MgNi3 (space group P63/mmc) | DFT (LDA) | volume per atom 11.3 Å³/atom